Simulation summary

ZnNiErSi<sub>2</sub> (I-4m2), compare: mixture; BEEF-vdW against the same mixture relaxed again; ΔE vs. competing-phase mixture (BEEF-vdW) 26 meV/atom
Bi<sub>2</sub>Ge<sub>4</sub>Se<sub>7</sub> (Cm), compare: mixture; BEEF-vdW against the same mixture (remark: relaxed again to a volume 9% larger than its try's); ΔE vs. competing-phase mixture (BEEF-vdW) 17 meV/atom
primitive tetragonal Rh<sub>4</sub>YB<sub>4</sub>, compare: mixture; BEEF-vdW against the same mixture relaxed again; ΔE vs. competing-phase mixture (BEEF-vdW) 7 meV/atom
W<sub>4</sub>Ta<sub>5</sub>B<sub>2</sub> (Cmmm), compare: mixture; BEEF-vdW against the same mixture relaxed again; ΔE vs. competing-phase mixture (BEEF-vdW) 21 meV/atom